DFT results

[PBE0-D3(BJ)] gas-phase reaction Te(NCO)2 → Te(NCO) + NCO: length of the Te-N bond to the dissociating ligand before dissociation = 2.009 Å, total Wiberg-Mayer bond index to the leaving ligand = 0.80, relaxed force constant of the bond that breaks = 224 N/m, q_Bader(leaving ligand) in the reactant = -0.55 e, ΔE_elec for dissociation into unrelaxed fragments = 275 kJ mol⁻¹
[PBE0-D3(BJ)] gas-phase reaction TeMe(NEt2) → TeMe + NEt2: length of the Te-N bond to the dissociating ligand before dissociation = 2.031 Å, total Wiberg-Mayer bond index to the leaving ligand = 0.90, relaxed force constant of the bond that breaks = 235 N/m, q_Bader(leaving ligand) in the reactant = -0.43 e, ΔE_elec for dissociation into unrelaxed fragments = 204 kJ mol⁻¹